DFT results

Q: What does DFT-r2SCAN give for ZrTa3Si2 [Fmm2, orthorhombic]?
A: The unit-cell edge length a is 5.112 Å, the b is 8.936 Å, the cell parameter along the c axis is 8.795 Å, the D_calc is 11.41 g cm⁻³ and the mean distance to the closest neighbouring atom is 2.633 Å.